Simulation summary

crystal & symmetry & system & method & work function [eV] \\
\hline
Hf$_{3}$C$_{2}$N & No. 164 & (10-10)-oriented surface, 5.6 Å film & DFT-PBEsol & 4.28 \\